{"compound": "a-InGaZnO (In:Ga:Zn = 2:1:3)", "system": "Zn atom (bonded to 4 O; 3.23 Å from the defect) at an O vacancy (charge +2; the missing O was bonded to 2 Ga and 2 Zn; nearest metals Ga at 2.1 Å, Zn at 2.2 Å, Zn at 2.4 Å, Ga at 2.4 Å and Zn at 3.2 Å)", "method": "r2SCAN meta-GGA", "remark": "such values missed their lab check; a learned potential made the glass", "electric quadrupole interaction constant C_Q(⁶⁷Zn) [MHz]": 24.6, "quadrupolar asymmetry": 0.84}
{"compound": "amorphous InGaO_x (In/Ga = 2/1)", "system": "O atom (neighbours In at 2.00 Å (which has 5 O), In at 2.04 Å (6 O), In at 2.19 Å (6 O)), undefected host, quenched structure no. 8, broadening width 1 eV, energies corrected to reproduce the experimental peak in ZnO", "method": "r2SCAN with half a core hole", "remark": "not checked against measurements; a learned potential made the glass", "O K-edge absorption intensity at the top of peak 1 of 5 (as a cross section) [Mb]": 1.19, "O K-edge XAS peak cross-section (peak 2 of 5) [Mb]": 0.78, "peak absorption cross section σ_peak at the oxygen K edge (3rd peak out of 5) [Mb]": 0.82, "σ_peak (O K-edge, peak 4 of 5) [Mb]": 0.81, "σ_peak (O K-edge, peak 5 of 5) [Mb]": 0.50}
{"compound": "vitreous GeSe2", "system": "reaction Ge-Se + H2O → Ge-OH + H-Se of one molecule with one Ge-Se bond, at one 2.4 Å bond picked for a low product, with the attacked Ge bonded to 4 Se, and the leaving Se to 1 Se and 1 Ge at an angle of 108° to the bond", "method": "PBE0-D3(BJ) on r2SCAN+rVV10 geometries", "remark": "a learned potential made the glass", "calculated band gap at Γ of the host cell before the molecule is added [eV]": 2.25, "calculated zone-center band gap of the supercell with the intact molecule next to the reaction site [eV]": 2.29, "calculated cell bandgap at the Γ point after the reaction [eV]": 2.26}
{"compound": "Si-N bond scission by aqueous HF in SiF3-NHSiH3 (a model cluster for Si3N4)", "system": "associative pathway, 6 additional explicit waters, etchant concentration 1 mol/L", "method": "PBE0-D3(BJ)/SMD//B3LYP-D4", "remark": "this method missed its lab check; the change with temperature is unreliable; ωB97M-V's Si-N barriers are far below those from measured etch rates", "log10(k_Eyring/s⁻¹) per bond at 80 °C with 1 mol/L etchant": 5.9}
{"compound": "clean (110)-oriented GaAs surface", "system": "surface As atom (bonded to 3 Ga, and to Si of the adsorbate; 0.3 Å below the adsorbate-free surface's top heavy atom) beside the adsorbed product of the step Si2Cl6 → SiCl3* + SiCl3* (SiCl3 = trichlorosilyl), coverage 0.74 × 10¹⁴ cm⁻²", "method": "r2SCAN ΔSCF on r2SCAN+rVV10 geometries", "remark": "its lab check passed, but had no case like this; its calibration, in a metal, may not carry over; the product may have lower forms", "As 3d5/2 binding energy (referenced to the vacuum level of the adsorbate-free surface, calibrated to one measured line) [eV]": 46.43}
{"compound": "α-cristobalite SiO2(101) surface with 4.9 single silanol groups per nm²", "system": "band of the umbrella of CH3 bonded to Ga (2 modes per cell) at the reacting site after the step O-SiMe3* + GaMe3 → O-GaMe2* + SiMe4 (earlier: SiMe3(NMe2) binds at O-H and loses NMe2 as HNMe2), slab model with a cell area of 1.6 nm²", "method": "DFT (PBEsol)", "remark": "not checked against measurements; the product may have lower forms", "IR intensity per cell with the field normal to the surface [km/mol]": 4.9}
{"compound": "a-InGaZnO4 (low density, 4.75 g/cc)", "system": "O atom (of a hydroxyl; neighbours In at 2.13 Å (which has 5 O), In at 2.14 Å (6 O); H at 0.965 Å; 0.96 Å from the defect) at interstitial H (charge +1; as a hydroxyl; nearest metals In at 2.6 Å, In at 2.7 Å, Zn at 3.0 Å, Zn at 3.6 Å and Zn at 3.8 Å), 1 eV line broadening, absolute energy scale set by the measured peak of ZnO", "method": "r2SCAN with a full core hole", "remark": "such values missed their lab check; a learned potential made the glass", "O K-edge absorption onset at a cross section of 0.25 Mb [eV]": 533.14, "spectral centroid Ec of the oxygen K-edge absorption in the range 528 to 548 eV [eV]": 539.08, "photon energy of the 1st of 3 absorption maxima at the oxygen K edge [eV]": 534.8, "O K-edge photoabsorption peak location (no. 2 of 3) [eV]": 538.4, "E_peak (O K-edge absorption, peak 3 of 3) [eV]": 541.9}
{"compound": "interstitial H in amorphous In-Hf oxide (In:Hf = 5:1)", "system": "155-atom sample no. 3, Fermi level at the conduction band minimum, against ½H2", "method": "HSE06 hybrid DFT", "remark": "a learned potential made the glass; not checked against measurements; includes a lasting rearrangement of the glass", "minimum formation energy across sites in the -1 charge state (O–H configuration with two electrons trapped nearby) [eV]": 0.46}
{"compound": "dissociation of adsorbed CH3CH2I into adsorbed CH2CH2I and H on CO-precovered Rh(111) (9.9 CO per nm²)", "system": "periodic surface cell of 1.01 square nanometres", "method": "RPBE//rev-vdW-DF2", "transition-state energy relative to the separately adsorbed products [eV]": 0.44, "transition-state level on the energy profile, with the gas-phase reactant as zero [eV]": 2.74, "difference in gas-referenced transition-state energy between the covered and clean surfaces (covered − clean) [eV]": 2.80}
{"compound": "As-site vacancy near the interface of Al2O3 atop As-terminated In0.5Ga0.5As(001)", "system": "distance into In0.5Ga0.5As from interface 1 of 9.7 Å, interface 1 being the upper (001) face of In0.5Ga0.5As with As termination, against Al2O3, neighbours 2 Ga + 2 In", "method": "HSE06 hybrid DFT", "remark": "one site in one model; one charge is only metastable; not converged with the cell's size; this method missed its lab check; includes rebonding", "optical (vertical) defect level for charge -2 → -1, referenced to the valence band edge of In0.5Ga0.5As [eV]": 0.59, "relaxation energy after the vertical transition from charge -2 to -1 [eV]": 0.55, "configuration coordinate displacement ΔQ for the -1/-2 transition [amu^½ Å]": 9.5}
{"compound": "β-Si3N4(10-10) termination carrying 4.5 NH2 + 4.5 NH per nm²", "system": "O atom (bonded to Si of the surface; accepting 2 H bonds from N) of reacted O2 (split into O (on Si) and H2NO (with NH2 from the slab, with no bond to the surface)), coverage 0.76 × 10¹⁴ cm⁻²", "method": "r2SCAN on r2SCAN+rVV10 geometries", "remark": "other products may be lower; less sure, as electrons probably drifted into a level that the hole pulls down", "Bader charge of O with the core hole (hole charge included) [e]": -0.82, "adsorbate's uptake of Bader electrons in response to core ionisation (overstates the charge transfer)": 0.58}
{"compound": "[CH3][N]1[SiH2]2[N]([CH3])[C]12[CH3] adsorbed on Ni/Si-terminated NiSi(010) (axes b < a < c)", "method": "rev-vdW-DF2", "remark": "a bond is so stretched that an adsorbate may be little more than its pieces; some starts fell apart, so it may be short-lived", "longest Si–H bond in the adsorbed species [Å]": 1.76, "adsorbate C–C bond length [Å]": 1.52}
{"compound": "Si2H6 adsorbed on Si-terminated TaSi2(10-12) precovered with 15.7 F per nm²", "system": "periodic surface cell of 1.53 square nanometres", "method": "optB88-vdW//rev-vdW-DF2", "remark": "the same calculation in rev-vdW-DF2 missed its lab check on clean surfaces; the surface itself rearranges; the layer rearranges into a lower form than its reference; it may split as it lands; an adsorbate has partly split; the layer has a lower arrangement that the search missed; the search may have missed a lower arrangement of the layer; may include a further rebuilding of the surface; it binds differently on the clean surface", "adsorption energy penalty vs. the clean surface (positive = weaker binding) [eV]": 0.62}
{"compound": "the second intermediate in the aqueous cleavage of the Si-Ge bond of Si(OH)F2-GeH3 (a cluster model of SiGe) by F⁻", "system": "3 further explicit waters, etchant at 1 mol/L, associative path; at this point: with the bond broken and a new group on the center", "method": "B3LYP-D4/C-PCM", "d(Si–Ge) for the bond to the leaving group [Å]": 4.326}
{"compound": "bcc W Σ3 (112)[1-10] symmetric tilt grain boundary containing Ti solute", "system": "A = 0.74 nm² per solute", "method": "r2SCAN meta-GGA", "remark": "only its sign was checked against measurements", "Δ(2γ_int) per solute atom in the Rice-Wang model, solute at its most stable site on either fracture surface (negative = embrittling) [eV]": -0.46, "ΔW_sep per unit area with the solute on its preferred fracture surface, at the most stable site [J/m^2]": -0.10}
{"compound": "exchange reaction Si(CH3)4(g) + GeH4(g) → SiH(CH3)3(g) + GeH3CH3(g)", "method": "transition-state theory with Eckart tunneling on CCSD(T)//ωB97X-D3(BJ)", "remark": "not checked against measurements; its basis overbinds saddles with such heavy atoms, so the barrier is probably too low", "log₁₀ of the second-order rate constant (cm³ molecule⁻¹ s⁻¹) in the infinite-pressure limit at 100 °C": -61.1, "log₁₀ of the second-order rate constant (cm³ molecule⁻¹ s⁻¹) in the infinite-pressure limit at 200 °C": -50.9, "log₁₀ of the second-order rate constant (cm³ molecule⁻¹ s⁻¹) in the infinite-pressure limit at 300 °C": -44.2, "log₁₀ of the second-order rate constant (cm³ molecule⁻¹ s⁻¹) in the infinite-pressure limit at 400 °C": -39.5}
{"compound": "Ta2AlC", "space_group": "P6_3/mmc, hexagonal", "system": "hafnium diffusing by the vacancy mechanism, starting from an Hf_Al–V_Al pair, whose minimum-energy arrangement puts Hf on the Ta sublattice", "method": "RPBE on r2SCAN geometries", "remark": "the same calculation in r2SCAN missed its lab check; diffusion in real samples may be far faster", "equilibrium-vacancy diffusion activation energy with μ_Al set to bulk Al [eV]": 3.83}
{"compound": "bare 4H-polytype SiC(11-20)", "system": "C atom (bonded to H and 2 C, and to Si of the surface) of intact adsorbed pyridine, coverage 0.93 × 10¹⁴ cm⁻²", "method": "r2SCAN+rVV10", "carbon–hydrogen bond length [Å]": 1.09, "min. C-C bond distance [Å]": 1.49, "longest C-C bond distance [Å]": 1.56, "distance from adsorbate C to the bonded surface Si atom [Å]": 1.92, "vertical distance above the highest heavy atom of the adsorbate-free surface [Å]": 1.5}
{"compound": "a-InGaZnO (In:Ga:Zn = 1:2:1)", "system": "O atom (bonded to 1 In and 3 Ga; to 2 Ga without the defect; 2.67 Å from the defect) at interstitial H (charge -1; as H on metal; nearest metals Ga at 1.6 Å, Ga at 2.7 Å, Ga at 2.9 Å, Zn at 3.2 Å and Zn at 3.4 Å)", "method": "HSE06 on r2SCAN geometries", "remark": "such values missed their lab check; a learned potential made the glass; usually not the lowest form at this charge", "¹⁷O C_Q [MHz]": 4.40}
{"compound": "GaP", "system": "hydrogen interstitial, total spin moment of 0 μB in the +1 charge state and 1 μB in the 0 charge state, with a metastable structure in the 0 charge state", "method": "HSE06 hybrid DFT", "remark": "one charge is never the lowest (negative U); such values missed their lab check", "emission linewidth at 0 K for electron capture by the +1 charge state [eV]": 0.10, "emission FWHM at 0 K for hole capture in charge state 0 [eV]": 0.24}
{"compound": "O vacancy with added NH near the interface of amorphous SiO2 on amorphous InGaZnO4", "system": "distance from interface 1 into the amorphous InGaZnO4: 3.3 Å", "method": "HISS", "remark": "one site in one model; includes a wider rearrangement of the stack; a lower structure may be missing; the passivant doesn't stay bonded at the defect; an unsure charge correction; its depth differs with its charge; not checked against measurements", "binding energy with respect to a gas-phase NH radical (positive when bound) for EF at the valence band edge of amorphous InGaZnO4 [eV]": 9.52, "BE vs. free NH radical (mid-gap EF in a-InGaZnO4, positive = bound) [eV]": 2.49}
{"compound": "hydrogenated amorphous silicon carbide (SiC:H) with 42% H (modelled as Si40C44H60)", "system": "reaction Si-C + CH3OH → Si-OCH3 + H-C of one molecule with one Si-C bond, at one 1.91 Å bond picked for a low transition state, with the attacked Si bonded to 1 H and 3 C, and the leaving C to 1 H and 3 Si at angles of 101°, 103° and 131° to the bond", "method": "r2SCAN+rVV10", "remark": "this method missed its lab check on reaction energies; the glass is a bond-switching model", "Gibbs energy of reaction ΔrG (25 °C, all partial pressures 1 bar) [eV]": -0.68, "Gibbs energy of reaction ΔrG (400 °C, all partial pressures 1 bar) [eV]": 0.06, "Gibbs energy of reaction ΔrG (900 °C, all partial pressures 1 bar) [eV]": 1.00}
{"compound": "(0001)-oriented hexagonal La2O3 with a hydroxylated surface (OH coverage: 10.0 nm⁻²)", "system": "band of the O-H stretch of OH bonded to Hf and La (one mode per cell) at the reacting site after the step O-HfCl3* + H2O → O-HfCl2(OH)* + HCl (earlier: HfCl4 binds at O-H and loses Cl as HCl), slab model with a cell area of 1.2 nm²", "method": "DFT (PBEsol)", "remark": "not checked against measurements; one of several forms of this termination; the product may have lower forms", "IR intensity per cell with the field normal to the surface [km/mol]": 6.9}
{"compound": "CoAl", "space_group": "Pm-3m, cubic", "system": "free-standing [100] nanowire (d = 2.11 nm), 88 atoms per unit cell, composition Al44Co44", "method": "r2SCAN on rescaled PBEsol geometries", "remark": "not checked against measurements", "excess energy with respect to bulk at 0 K [eV per atom]": 0.343, "excess energy per unit nominal surface area at 0 K [J/m^2]": 2.59}